{"compound": "diamond-cubic Ge", "space_group": "Fd-3m", "system": "(Si_Ge–N_Ge) defect complex, expt. lattice, Q = 0, spin state S = 1/2, point symmetry ≈ Cs", "method": "r2SCAN on HSE06 geometries", "total net spin on germanium atoms [electrons]": 0.89, "total net spin on nitrogen atoms [electrons]": 0.09, "total net spin on silicon atoms [electrons]": 0.01}